DFT results

Crystal; Symmetry; Case; Functional; Remark; Result; measured
orthorhombic Er₃Cu₄Si₄; No. 71; -; r²SCAN; -; "rms displacement along one axis at 298 K (Er) 0.068 Å; rms displacement along one axis at 298 K (Cu) 0.089 Å; rms displacement along one axis at 298 K (Si) 0.073 Å"; -
CdCl2-type cobaltous chloride; -; -; r2SCAN+U+rVV10; -; "rms displacement along one axis at 0 K (Co) 0.049 Å; rms displacement along one axis at 0 K (Cl) 0.055 Å"; -
Pb2O3; P21/c; at 600 K; r²SCAN; -; "cubic forces at classical thermal displacements percent of harmonic 25; four phonon percent of heat carrying phonons scattering 16; tunnelling percent of conductivity 41"; -
vacancy-ordered double perovskite cesium hexachloroplatinate(IV); No. 225; -; r2SCAN+rVV10; -; "rms displacement along one axis at 0 K (Cs) 0.048 Å; rms displacement along one axis at 0 K (Pt) 0.035 Å; rms displacement along one axis at 0 K (Cl) 0.060 Å"; -
monoclinic Sr₄GeN₄; No. 14; calculated at 300 K; r²SCAN; -; "frequency below which heat is carried in 100 nm grains (50%) 50 cm-1; frequency below which heat is carried in 100 nm grains (90%) 157 cm-1"; -
A15 Mo₃Al; No. 223; -; r²SCAN; -; "rms displacement along one axis at 298 K (Mo) 0.052 Å; rms displacement along one axis at 298 K (Al) 0.064 Å"; -
Ba2BiTaO6; C2/m; -; HSE; -; "electronic permittivity 4.82; refractive index 2.20; birefringence 0.016; reflectance below the gap 0.140; electronic polarisability 21.1 Å³ per formula unit"; -
rock salt calcium monoselenide; No. 225; holes; r2SCAN with spin–orbit coupling; -; "Seebeck coefficient at 300 K (doping 1e+18 per cm³) 485 μV/K; Seebeck coefficient at 300 K (doping 1e+19 per cm³) 289 μV/K; Seebeck coefficient at 300 K (doping 1e+20 per cm³) 118 μV/K; Seebeck coefficient at 300 K (doping 1e+21 per cm³) 33 μV/K"; -
InWO4; Cmmm; -; r2SCAN+U; -; "percent change of axes for 1 percent of volume (a) 0.33; percent change of axes for 1 percent of volume (b) 0.49; percent change of axes for 1 percent of volume (c) 0.18"; -
CuMn3Sn2S8; R3m; -; r²SCAN; -; "rms displacement along one axis at 0 K (Cu) 0.050 Å; rms displacement along one axis at 0 K (Mn) 0.050 Å; rms displacement along one axis at 0 K (Sn) 0.039 Å; rms displacement along one axis at 0 K (S) 0.053 Å"; -
orthorhombic CuMnAsS₄; No. 74; -; r²SCAN; -; "rms displacement along one axis at 298 K (Cu) 0.106 Å; rms displacement along one axis at 298 K (Mn) 0.085 Å; rms displacement along one axis at 298 K (As) 0.108 Å; rms displacement along one axis at 298 K (S) 0.093 Å"; -
tetragonal Nb₂RuPtSn₂; No. 122; -; r²SCAN; -; "strongest infrared line 235 cm-1; strongest infrared line's intensity 1043 km/mol; total infrared intensity 3402 km/mol; highest polar longitudinal frequency 267 cm-1"; -
Gd3(SeO3)4F; P63mc; -; HSE; -; "electronic permittivity 2.94; refractive index 1.72; birefringence 0.017; reflectance below the gap 0.069; electronic polarisability 30.8 Å³ per formula unit"; -
tetragonal Ba₂AgSbO₆; No. 87; -; r²SCAN; -; "vibrational free energy (50 K) 52 meV/atom; vibrational free energy (100 K) 49 meV/atom; vibrational free energy (200 K) 36 meV/atom; vibrational free energy (298 K) 13 meV/atom; vibrational free energy (600 K) -94 meV/atom; vibrational free energy (1000 K) -293 meV/atom"; -
monoclinic DyTiO₃Cl; No. 12; calculated at 300 K; r²SCAN; -; "median speed (heat carriers along the worst direction) 1.6 km/s; median lifetime (heat carriers along the worst direction) 12 ps"; -
CdAl4P4Se; R3m; -; r²SCAN; -; highest polar longitudinal frequency 480 cm-1; -
tetragonal Sr₈AlRh₃O₁₆; No. 121; -; r²SCAN; "has imaginary modes; without LO-TO splitting"; highest zone-center phonon frequency 753 cm-1; -
AgSc(CO3)2; C2/c; electrons; HSE06 with spin–orbit coupling; -; "Seebeck coefficient at 300 K (doping 1e+18 per cm³) -510 μV/K; Seebeck coefficient at 300 K (doping 1e+19 per cm³) -317 μV/K; Seebeck coefficient at 300 K (doping 1e+20 per cm³) -162 μV/K; Seebeck coefficient at 300 K (doping 1e+21 per cm³) -87 μV/K"; -
trigonal WTeSe; No. 164; calculated at 300 K; r2SCAN+rVV10; -; "median speed (heat carriers along the best direction) 1.9 km/s; median lifetime (heat carriers along the best direction) 47 ps"; -
Ca4SbAsO; I4mm; -; r²SCAN; -; volume 24.3 Å³/atom; -
cubic barium yttrium oxide; No. 227; calculated at 300 K; r²SCAN; -; "frequency below which heat is carried in 100 nm grains (50%) 72 cm-1; frequency below which heat is carried in 100 nm grains (90%) 173 cm-1"; -
IrAsP; P21/c; -; r²SCAN; -; "Frohlich coupling (hole) 0.19; Frohlich coupling (electron) 0.31"; -
hexagonal Zr₅Al₃C; No. 193; -; r²SCAN; -; "superconducting temperature at other mu star (0.10) 7.7 K; superconducting temperature at other mu star (0.16) 5.4 K"; -
hexagonal SrGaAsO; No. 186; -; r²SCAN; -; "strongest Raman line 230 cm-1; strongest Raman line percent of area 42; strongest Raman line efficiency 550 ×10⁻⁹ per cm per sr; total Raman efficiency 1300 ×10⁻⁹ per cm per sr; mean electronic permittivity 7.01"; -
corundum-type In2O3; R-3c; -; HSE; -; "electronic permittivity 4.18; refractive index 2.04; birefringence 0.053; reflectance below the gap 0.118; electronic polarisability 7.83 Å³ per formula unit"; In2O3 (Ia-3): electronic permittivity = 4.08 (single crystal), refractive index = 2.1
monoclinic Li₂B₂Se₅; No. 15; electrons as charge carriers; r2SCAN with spin–orbit coupling; -; "highest power factor over relaxation time (300 K) 4.5 ×10¹⁰ W/(m K² s); highest power factor over relaxation time (600 K) 11 ×10¹⁰ W/(m K² s); highest power factor over relaxation time (900 K) 15 ×10¹⁰ W/(m K² s)"; -
monoclinic ordered SnSe₀.₅S₁.₅; No. 6; holes; r2SCAN with spin–orbit coupling; The undoped crystal's own electrons and holes change the coefficient by 10 μV/K or more up to 10¹⁸ per cm³ at 900 K, and the second set's often at heavier doping and lower temperature too. Those values hang on the gap, and on giving electrons and holes the same relaxation time. r2SCAN usually makes a gap too narrow. HSE06 gives these bands a gap of 1.75 eV; "highest power factor over relaxation time (300 K) 9.9 ×10¹⁰ W/(m K² s); highest power factor over relaxation time (600 K) 26 ×10¹⁰ W/(m K² s); highest power factor over relaxation time (900 K) 46 ×10¹⁰ W/(m K² s)"; -
orthorhombic Sr₂LaTa₃O₁₁; No. 71; electrons as charge carriers; HSE06 with spin–orbit coupling; -; "highest power factor over relaxation time (300 K) 8.5 ×10¹⁰ W/(m K² s); highest power factor over relaxation time (600 K) 21 ×10¹⁰ W/(m K² s); highest power factor over relaxation time (900 K) 33 ×10¹⁰ W/(m K² s)"; -
spinel Cu2GeO4; I41/amd; -; r²SCAN; -; "mean linear thermal expansion at 300 K 8.4 ppm/K; fully quasi harmonic thermal expansion at 300 K 9.2 ppm/K; mean Gruneisen parameter at 300 K 0.59; thermal pressure at 300 K 1.7 MPa/K; zero point swelling 0.46 % of volume; volume at 300 K 10.92 Å³/atom"; -
Ba2HfSe4; I4/mmm; -; r2SCAN+rVV10; has imaginary modes; "most imaginary phonon frequency -25 cm-1; highest phonon frequency 289 cm-1; highest longitudinal phonon frequency at gamma 283 cm-1"; -
O3-type sodium thiochromite; -; -; r²SCAN; -; "highest phonon frequency 362 cm-1; highest longitudinal phonon frequency at gamma 358 cm-1; mean phonon frequency 226 cm-1; Debye temperature of the mean phonon frequency 434 K; widest phonon gap 0 cm-1; zero point energy 42.1 meV/atom"; -
inverse weberite ZnFeF₅·2H₂O; -; -; r2SCAN+U; -; "mean phonon frequency (Zn) 176 cm-1; mean phonon frequency (Fe) 283 cm-1; mean phonon frequency (O) 399 cm-1; mean phonon frequency (H) 1673 cm-1; mean phonon frequency (F) 283 cm-1"; -